Relaxed structures from a DFT study of As on N's site at the threading edge (a-type) dislocation in GaN (P63mc)

They can include metastable forms and reference structures, such as a clean host or a free molecule. Learned potentials proposed many of the starting structures, and made any amorphous part.

The host after the guest has left (340 Ga and 340 N atoms), relaxed in r2SCAN:
680
Lattice="27.1075 0 -0.0001 1.6682 27.6389 -0.0003 0 0 10.3674" pbc="T T T"
Ga 19.427 0.192 0.01
Ga 22.78 0.188 0.002
Ga 16.039 0.349 0.014
Ga 12.646 0.544 0.01
Ga 5.896 0.692 0.001
Ga 9.26 0.702 0.005
Ga 21.118 2.898 0.001
Ga 17.803 2.958 0.004
Ga 14.446 3.114 0.004
Ga 11.041 3.32 0.002
Ga 7.585 3.467 0.002
Ga 19.511 5.644 -0.001
Ga 18.035 8.45 0.001
Ga 14.954 8.597 0.001
Ga 19.643 11.191 0
Ga 16.616 11.349 0.002
Ga 13.626 11.553 0
Ga 18.19 14.1 0.003
Ga 15.208 14.314 0.005
Ga 12.226 14.528 0.002
Ga 19.762 16.811 0.01
Ga 16.8 17.074 0.015
Ga 13.793 17.263 0.01
Ga 10.737 17.386 0.004
Ga 18.5 19.83 0.032
Ga 15.457 19.993 0.022
Ga 12.35 20.118 0.011
Ga 9.21 20.175 0.002
Ga 17.378 22.642 0.027
Ga 14.099 22.806 0.014
Ga 10.848 22.897 0.005
Ga 22.753 25.045 0.021
Ga 19.306 25.215 0.031
Ga 15.906 25.418 0.018
Ga 9.237 25.633 0.003
Ga 12.555 25.576 0.009
Ga 21.401 19.465 0.187
N 22.26 21.254 0.233
Ga 20.687 22.433 0.17
N 21.159 8.384 1.947
N 24.295 8.403 1.944
N 27.408 8.522 1.941
N 14.947 8.613 1.95
N 3.338 8.74 1.935
N 11.936 8.828 1.937
N 6.166 9.149 1.891
N 9.123 9.21 1.885
N 19.648 11.202 1.941
N 22.712 11.159 1.934
N 25.764 11.252 1.931
N 16.622 11.367 1.946
N 1.66 11.465 1.931
N 13.632 11.577 1.942
N 4.592 11.78 1.919
N 10.697 11.848 1.923
N 7.637 11.935 1.916
N 21.192 13.925 1.924
N 24.217 13.971 1.918
N 18.198 14.115 1.944
N 27.202 14.192 1.922
N 15.22 14.339 1.948
N 3.061 14.468 1.925
N 6.101 14.637 1.928
N 12.239 14.551 1.94
N 9.187 14.662 1.933
N 22.693 16.651 1.901
N 19.754 16.816 1.937
N 25.646 16.896 1.899
N 1.508 17.179 1.919
N 4.553 17.353 1.93
N 7.644 17.424 1.938
N 10.741 17.398 1.944
N 23.945 19.528 1.867
N 26.928 19.871 1.908
N 2.918 20.052 1.929
N 6.056 20.152 1.94
N 9.21 20.175 1.949
N 24.869 22.459 1.896
N 28.164 22.663 1.932
N 4.339 22.817 1.945
N 19.429 0.165 1.979
N 22.777 0.155 1.971
N 16.036 0.326 1.978
N 26.184 0.306 1.962
N 2.491 0.494 1.962
N 12.645 0.515 1.975
N 5.894 0.669 1.97
N 9.258 0.681 1.975
N 17.804 2.937 1.969
N 21.117 2.878 1.965
N 24.436 2.912 1.962
N 0.702 3.048 1.961
N 14.444 3.089 1.97
N 4.12 3.245 1.967
N 11.04 3.288 1.973
N 7.583 3.456 1.983
N 19.509 5.635 1.959
N 22.762 5.616 1.956
N 16.245 5.731 1.963
N 26.035 5.679 1.956
N 2.253 5.833 1.96
N 12.932 5.902 1.966
N 5.668 6.104 1.973
N 9.52 6.177 1.974
N 18.033 8.457 1.95
N 16.806 17.097 1.955
N 13.8 17.282 1.951
N 18.573 19.816 1.975
N 15.478 19.995 1.967
N 12.356 20.121 1.957
N 17.333 22.625 1.986
N 14.085 22.794 1.97
N 7.598 22.894 1.953
N 10.843 22.886 1.961
N 22.757 24.998 1.994
N 19.286 25.205 1.994
N 26.238 25.202 1.958
N 2.545 25.399 1.953
N 15.898 25.394 1.98
N 5.911 25.556 1.959
N 9.235 25.614 1.966
N 12.552 25.556 1.972
N 20.569 22.415 2.072
Ga 22.492 18.46 2.504
Ga 19.99 18.659 2.538
Ga 23.419 21.296 2.457
Ga 19.451 2.02 2.598
Ga 22.777 2.011 2.593
Ga 26.15 2.145 2.591
Ga 16.09 2.165 2.6
Ga 2.449 2.331 2.594
Ga 12.702 2.357 2.601
Ga 5.882 2.525 2.599
Ga 9.286 2.541 2.602
Ga 21.13 4.723 2.593
Ga 17.855 4.781 2.595
Ga 24.41 4.755 2.59
Ga 0.624 4.883 2.59
Ga 14.546 4.926 2.595
Ga 4.014 5.078 2.597
Ga 11.162 5.127 2.599
Ga 7.57 5.318 2.636
Ga 19.574 7.476 2.594
Ga 22.733 7.456 2.591
Ga 25.891 7.517 2.59
Ga 16.435 7.57 2.596
Ga 1.906 7.656 2.591
Ga 13.346 7.724 2.596
Ga 4.937 7.87 2.593
Ga 10.349 7.932 2.593
Ga 21.169 10.217 2.591
Ga 24.264 10.236 2.587
Ga 18.088 10.294 2.596
Ga 27.331 10.359 2.585
Ga 15.057 10.456 2.595
Ga 3.232 10.58 2.584
Ga 12.067 10.667 2.59
Ga 6.152 10.946 2.586
Ga 9.15 10.993 2.586
Ga 19.648 13.025 2.592
Ga 22.716 12.979 2.582
Ga 25.769 13.079 2.577
Ga 16.644 13.207 2.596
Ga 1.66 13.305 2.577
Ga 13.661 13.42 2.593
Ga 4.624 13.594 2.583
Ga 7.65 13.732 2.587
Ga 10.686 13.656 2.591
Ga 21.183 15.724 2.581
Ga 24.232 15.785 2.568
Ga 18.205 15.947 2.601
Ga 27.212 16.026 2.568
Ga 15.242 16.183 2.599
Ga 3.078 16.297 2.577
Ga 12.239 16.377 2.597
Ga 6.115 16.454 2.585
Ga 9.186 16.479 2.591
Ga 25.539 18.71 2.556
Ga 16.957 18.934 2.609
Ga 1.427 19.012 2.566
Ga 13.878 19.115 2.601
Ga 4.513 19.18 2.579
Ga 10.768 19.226 2.595
Ga 7.638 19.25 2.588
Ga 18.928 21.65 2.623
Ga 26.597 21.681 2.564
Ga 15.665 21.828 2.604
Ga 2.744 21.876 2.572
Ga 5.989 21.982 2.583
Ga 9.218 22.007 2.591
Ga 12.44 21.953 2.598
Ga 20.937 24.183 2.626
Ga 24.56 24.274 2.579
Ga 17.541 24.454 2.604
Ga 28 24.488 2.576
Ga 4.264 24.649 2.582
Ga 14.186 24.629 2.602
Ga 7.585 24.731 2.589
Ga 10.88 24.724 2.596
Ga 22.761 26.887 2.598
Ga 19.362 27.039 2.601
Ga 26.182 27.042 2.589
Ga 2.492 27.232 2.588
Ga 15.967 27.231 2.603
Ga 5.892 27.398 2.591
Ga 12.588 27.401 2.599
Ga 9.245 27.461 2.595
Ga 7.662 8.445 2.716
N 22.684 18.409 4.431
N 23.387 21.288 4.404
N 24.41 4.774 4.548
N 0.62 4.907 4.549
N 19.576 7.476 4.541
N 22.732 7.459 4.538
N 25.885 7.518 4.535
N 1.891 7.649 4.53
N 16.446 7.565 4.541
N 13.37 7.71 4.535
N 4.909 7.847 4.522
N 10.39 7.903 4.521
N 7.671 8.152 4.511
N 21.167 10.21 4.533
N 24.267 10.229 4.528
N 18.084 10.282 4.537
N 27.34 10.343 4.525
N 15.054 10.436 4.537
N 3.246 10.559 4.523
N 12.062 10.646 4.529
N 6.171 10.9 4.505
N 9.14 10.953 4.502
N 19.641 13.015 4.529
N 22.716 12.971 4.52
N 25.786 13.059 4.514
N 16.632 13.186 4.538
N 1.681 13.281 4.518
N 13.648 13.396 4.536
N 4.645 13.568 4.516
N 10.674 13.633 4.524
N 7.654 13.71 4.516
N 21.176 15.726 4.513
N 24.256 15.755 4.496
N 18.193 15.928 4.54
N 27.234 16.001 4.506
N 15.23 16.158 4.544
N 3.096 16.275 4.517
N 6.124 16.439 4.523
N 12.228 16.357 4.537
N 9.184 16.464 4.53
N 19.822 18.65 4.497
N 25.605 18.692 4.477
N 1.453 18.997 4.509
N 13.859 19.102 4.549
N 4.523 19.172 4.525
N 7.639 19.245 4.534
N 10.761 19.219 4.542
N 26.58 21.693 4.527
N 2.739 21.884 4.533
N 5.987 21.99 4.541
N 9.218 22.013 4.548
N 27.997 24.518 4.541
N 4.264 24.673 4.546
N 19.449 2.046 4.563
N 22.781 2.038 4.558
N 16.09 2.194 4.563
N 26.152 2.176 4.553
N 2.45 2.365 4.556
N 12.701 2.387 4.566
N 5.884 2.549 4.568
N 9.284 2.563 4.572
N 21.131 4.738 4.551
N 17.858 4.797 4.554
N 14.553 4.945 4.555
N 4.011 5.106 4.559
N 11.168 5.151 4.563
N 7.577 5.33 4.594
N 16.905 18.919 4.555
N 18.913 21.625 4.599
N 15.67 21.829 4.571
N 12.442 21.958 4.558
N 20.967 24.275 4.596
N 24.557 24.302 4.552
N 17.541 24.483 4.58
N 14.186 24.649 4.567
N 7.586 24.749 4.552
N 10.88 24.74 4.559
N 22.765 26.921 4.572
N 19.362 27.08 4.572
N 26.184 27.074 4.556
N 2.495 27.267 4.551
N 15.965 27.263 4.569
N 5.895 27.426 4.556
N 12.585 27.425 4.566
N 9.246 27.483 4.561
Ga 22.716 16.637 5.15
Ga 24.033 19.594 5.069
Ga 26.961 19.867 5.145
Ga 24.771 22.439 5.117
Ga 19.427 0.197 5.195
Ga 22.781 0.187 5.184
Ga 26.186 0.34 5.181
Ga 16.033 0.359 5.198
Ga 2.494 0.529 5.182
Ga 12.643 0.546 5.194
Ga 5.896 0.692 5.185
Ga 9.259 0.702 5.189
Ga 21.118 2.899 5.185
Ga 24.438 2.938 5.181
Ga 17.803 2.96 5.188
Ga 0.703 3.079 5.181
Ga 14.444 3.117 5.188
Ga 4.122 3.279 5.182
Ga 11.04 3.32 5.186
Ga 7.585 3.467 5.185
Ga 19.511 5.645 5.183
Ga 22.761 5.627 5.18
Ga 16.25 5.74 5.182
Ga 26.032 5.693 5.177
Ga 2.247 5.847 5.173
Ga 12.94 5.911 5.176
Ga 5.671 6.127 5.17
Ga 9.516 6.209 5.17
Ga 18.035 8.45 5.185
Ga 21.159 8.381 5.182
Ga 24.294 8.4 5.179
Ga 27.406 8.511 5.178
Ga 14.953 8.597 5.185
Ga 3.334 8.72 5.178
Ga 11.948 8.805 5.181
Ga 6.205 9.092 5.161
Ga 9.1 9.155 5.157
Ga 19.644 11.192 5.184
Ga 22.713 11.152 5.179
Ga 25.774 11.236 5.175
Ga 16.615 11.348 5.187
Ga 1.673 11.444 5.172
Ga 13.625 11.553 5.184
Ga 4.617 11.751 5.171
Ga 10.682 11.82 5.177
Ga 7.642 11.91 5.172
Ga 21.189 13.923 5.181
Ga 24.231 13.95 5.169
Ga 18.187 14.095 5.19
Ga 27.222 14.17 5.165
Ga 15.206 14.313 5.188
Ga 3.083 14.445 5.17
Ga 12.224 14.528 5.186
Ga 6.113 14.62 5.175
Ga 9.183 14.646 5.18
Ga 19.747 16.813 5.188
Ga 25.665 16.881 5.153
Ga 16.789 17.075 5.199
Ga 1.525 17.16 5.163
Ga 4.563 17.34 5.173
Ga 13.788 17.263 5.194
Ga 7.646 17.415 5.18
Ga 10.735 17.386 5.187
Ga 18.482 19.809 5.223
Ga 2.926 20.048 5.165
Ga 15.446 19.991 5.204
Ga 12.346 20.118 5.193
Ga 6.057 20.152 5.177
Ga 9.207 20.175 5.185
Ga 17.335 22.653 5.229
Ga 28.152 22.683 5.16
Ga 4.336 22.834 5.173
Ga 14.089 22.808 5.201
Ga 7.598 22.907 5.182
Ga 10.845 22.897 5.19
Ga 22.762 25.049 5.203
Ga 26.233 25.229 5.176
Ga 19.275 25.256 5.222
Ga 2.544 25.431 5.176
Ga 15.898 25.424 5.202
Ga 5.912 25.58 5.18
Ga 9.236 25.634 5.187
Ga 12.552 25.577 5.193
Ga 21.341 19.324 5.348
Ga 20.473 22.562 5.323
N 24.086 19.539 7.019
N 26.181 0.302 7.146
N 2.49 0.493 7.146
N 21.118 2.879 7.149
N 24.436 2.913 7.146
N 0.701 3.047 7.145
N 19.509 5.636 7.143
N 22.762 5.617 7.14
N 16.245 5.732 7.147
N 26.035 5.68 7.14
N 2.253 5.832 7.144
N 12.933 5.903 7.15
N 21.159 8.386 7.131
N 24.295 8.404 7.127
N 18.034 8.46 7.134
N 27.408 8.52 7.125
N 14.948 8.615 7.134
N 3.339 8.739 7.119
N 11.937 8.829 7.121
N 6.167 9.148 7.075
N 9.123 9.21 7.069
N 19.649 11.21 7.125
N 22.711 11.164 7.118
N 25.766 11.248 7.114
N 16.625 11.373 7.131
N 1.661 11.462 7.114
N 13.633 11.577 7.126
N 4.593 11.779 7.103
N 10.698 11.848 7.107
N 7.638 11.934 7.1
N 21.193 13.946 7.111
N 24.222 13.963 7.099
N 18.205 14.13 7.128
N 27.207 14.185 7.104
N 15.22 14.339 7.131
N 3.064 14.466 7.108
N 6.103 14.636 7.111
N 12.239 14.551 7.123
N 9.187 14.661 7.116
N 22.714 16.653 7.071
N 19.772 16.882 7.128
N 25.664 16.884 7.085
N 16.801 17.1 7.139
N 1.518 17.178 7.104
N 13.798 17.283 7.135
N 4.558 17.353 7.113
N 7.646 17.424 7.121
N 10.74 17.398 7.128
N 26.994 19.879 7.084
N 15.443 20.004 7.147
N 2.941 20.056 7.109
N 12.345 20.123 7.139
N 6.063 20.154 7.122
N 9.209 20.176 7.132
N 24.775 22.417 7.11
N 28.154 22.666 7.118
N 4.337 22.819 7.129
N 7.598 22.895 7.137
N 10.844 22.887 7.145
N 26.228 25.187 7.143
N 2.542 25.397 7.138
N 5.91 25.556 7.142
N 9.235 25.615 7.149
N 19.429 0.168 7.163
N 22.778 0.158 7.153
N 16.036 0.327 7.162
N 12.645 0.516 7.159
N 5.894 0.669 7.154
N 9.258 0.682 7.159
N 17.804 2.938 7.153
N 14.444 3.09 7.154
N 4.12 3.244 7.151
N 11.04 3.288 7.156
N 7.583 3.456 7.167
N 5.668 6.104 7.157
N 9.52 6.177 7.158
N 21.399 19.632 7.164
N 18.482 19.834 7.159
N 20.642 22.445 7.17
N 17.356 22.631 7.179
N 14.09 22.796 7.156
N 22.759 25.014 7.174
N 19.289 25.21 7.182
N 15.899 25.395 7.163
N 12.552 25.557 7.156
Ga 24.248 15.769 7.749
Ga 27.227 16.015 7.75
Ga 25.633 18.705 7.713
Ga 23.364 21.174 7.709
Ga 26.581 21.672 7.72
Ga 19.45 2.022 7.782
Ga 22.779 2.013 7.777
Ga 26.148 2.142 7.774
Ga 16.09 2.166 7.785
Ga 2.448 2.33 7.777
Ga 12.702 2.358 7.785
Ga 5.882 2.525 7.783
Ga 9.286 2.542 7.785
Ga 21.13 4.723 7.777
Ga 17.855 4.782 7.779
Ga 24.41 4.756 7.774
Ga 0.624 4.882 7.774
Ga 14.546 4.927 7.779
Ga 4.014 5.077 7.78
Ga 11.162 5.128 7.782
Ga 7.57 5.318 7.82
Ga 19.574 7.477 7.778
Ga 22.733 7.457 7.775
Ga 25.891 7.517 7.773
Ga 16.436 7.572 7.78
Ga 1.906 7.655 7.774
Ga 13.347 7.725 7.78
Ga 4.937 7.869 7.777
Ga 10.349 7.932 7.777
Ga 21.169 10.22 7.775
Ga 24.263 10.238 7.77
Ga 18.09 10.298 7.779
Ga 27.332 10.357 7.769
Ga 15.059 10.458 7.779
Ga 3.234 10.578 7.767
Ga 12.068 10.667 7.774
Ga 6.153 10.945 7.769
Ga 9.15 10.992 7.769
Ga 19.652 13.035 7.776
Ga 22.715 12.985 7.766
Ga 25.773 13.073 7.761
Ga 16.649 13.214 7.78
Ga 1.664 13.3 7.761
Ga 13.662 13.419 7.777
Ga 4.626 13.592 7.767
Ga 7.651 13.732 7.771
Ga 10.686 13.656 7.775
Ga 21.189 15.754 7.763
Ga 18.219 15.967 7.779
Ga 15.242 16.181 7.784
Ga 3.086 16.294 7.761
Ga 12.239 16.376 7.78
Ga 6.118 16.453 7.769
Ga 9.187 16.478 7.775
Ga 22.718 18.42 7.756
Ga 19.874 18.718 7.83
Ga 16.906 18.942 7.797
Ga 1.466 19.013 7.752
Ga 13.86 19.116 7.787
Ga 4.527 19.181 7.763
Ga 10.763 19.227 7.779
Ga 7.641 19.251 7.771
Ga 18.974 21.638 7.809
Ga 15.675 21.829 7.794
Ga 2.741 21.876 7.752
Ga 5.989 21.983 7.766
Ga 9.219 22.008 7.775
Ga 12.442 21.954 7.782
Ga 20.965 24.211 7.816
Ga 24.542 24.256 7.758
Ga 17.542 24.46 7.799
Ga 27.995 24.488 7.76
Ga 4.263 24.65 7.766
Ga 14.187 24.631 7.787
Ga 7.585 24.731 7.773
Ga 10.88 24.725 7.78
Ga 22.765 26.896 7.783
Ga 19.363 27.043 7.795
Ga 26.178 27.034 7.769
Ga 2.491 27.231 7.771
Ga 15.967 27.232 7.789
Ga 5.892 27.398 7.774
Ga 12.588 27.401 7.784
Ga 9.245 27.461 7.779
Ga 7.662 8.444 7.9
N 25.659 18.666 9.65
N 19.45 2.043 9.747
N 22.782 2.038 9.742
N 16.092 2.189 9.748
N 26.152 2.177 9.736
N 2.45 2.365 9.74
N 12.702 2.385 9.75
N 21.131 4.737 9.735
N 17.858 4.796 9.738
N 24.41 4.774 9.732
N 0.62 4.906 9.732
N 14.554 4.943 9.739
N 4.012 5.106 9.742
N 11.168 5.151 9.747
N 19.576 7.476 9.725
N 22.732 7.458 9.722
N 25.885 7.517 9.718
N 1.892 7.648 9.713
N 16.446 7.565 9.725
N 13.37 7.71 9.719
N 4.91 7.846 9.706
N 10.391 7.903 9.705
N 7.672 8.152 9.695
N 21.167 10.209 9.716
N 24.267 10.227 9.711
N 18.084 10.282 9.72
N 27.341 10.341 9.709
N 15.054 10.437 9.721
N 3.247 10.557 9.707
N 12.063 10.646 9.713
N 6.172 10.899 9.688
N 9.14 10.953 9.686
N 19.641 13.013 9.712
N 22.718 12.968 9.702
N 25.789 13.054 9.699
N 16.634 13.188 9.721
N 1.686 13.276 9.701
N 13.649 13.397 9.72
N 4.647 13.567 9.7
N 10.675 13.633 9.707
N 7.656 13.71 9.699
N 21.183 15.721 9.69
N 24.26 15.746 9.678
N 18.203 15.933 9.716
N 27.248 15.988 9.688
N 15.236 16.16 9.729
N 3.102 16.273 9.7
N 6.127 16.438 9.707
N 12.231 16.358 9.721
N 9.186 16.464 9.713
N 22.711 18.39 9.674
N 16.917 18.92 9.745
N 1.47 18.995 9.697
N 13.865 19.103 9.737
N 4.529 19.172 9.71
N 7.642 19.245 9.719
N 10.765 19.219 9.727
N 23.438 21.235 9.684
N 26.589 21.679 9.689
N 2.742 21.883 9.714
N 5.989 21.99 9.724
N 9.22 22.013 9.732
N 12.446 21.958 9.741
N 24.559 24.298 9.73
N 27.997 24.516 9.726
N 4.264 24.673 9.73
N 7.586 24.749 9.735
N 10.881 24.74 9.743
N 26.185 27.077 9.736
N 2.495 27.267 9.735
N 5.895 27.426 9.74
N 9.247 27.483 9.745
N 5.884 2.549 9.752
N 9.285 2.563 9.755
N 7.577 5.329 9.777
N 19.863 18.656 9.767
N 18.956 21.634 9.776
N 15.682 21.829 9.755
N 20.985 24.247 9.786
N 17.548 24.482 9.766
N 14.19 24.648 9.752
N 22.769 26.92 9.757
N 19.368 27.063 9.761
N 15.967 27.26 9.754
N 12.586 27.425 9.75
Ga 6.205 9.092 10.345
Ga 9.1 9.155 10.341
Ga 25.679 16.852 10.337
Ga 1.531 17.155 10.347
Ga 24.107 19.477 10.319
Ga 26.983 19.862 10.338
Ga 24.878 22.474 10.32
Ga 28.162 22.682 10.341
Ga 26.187 0.342 10.365
Ga 2.494 0.529 10.366
Ga 24.438 2.938 10.365
Ga 0.703 3.08 10.364
Ga 4.122 3.279 10.365
Ga 22.761 5.627 10.364
Ga 16.25 5.739 10.365
Ga 26.032 5.692 10.36
Ga 2.248 5.846 10.357
Ga 12.941 5.91 10.359
Ga 5.672 6.127 10.354
Ga 9.517 6.209 10.353
Ga 21.159 8.38 10.366
Ga 24.294 8.399 10.363
Ga 27.406 8.51 10.362
Ga 3.335 8.719 10.362
Ga 11.949 8.805 10.365
Ga 22.713 11.149 10.362
Ga 25.775 11.233 10.359
Ga 1.675 11.441 10.357
Ga 4.617 11.75 10.355
Ga 10.682 11.82 10.361
Ga 7.643 11.91 10.356
Ga 21.19 13.92 10.36
Ga 24.233 13.945 10.355
Ga 27.227 14.161 10.351
Ga 3.085 14.443 10.354
Ga 6.114 14.619 10.359
Ga 9.184 14.646 10.364
Ga 22.716 16.622 10.354
Ga 4.566 17.339 10.358
Ga 7.648 17.415 10.364
Ga 2.937 20.049 10.354
Ga 6.062 20.152 10.362
Ga 4.338 22.834 10.356
Ga 7.6 22.907 10.365
Ga 26.238 25.24 10.36
Ga 2.545 25.432 10.36
Ga 5.913 25.58 10.364
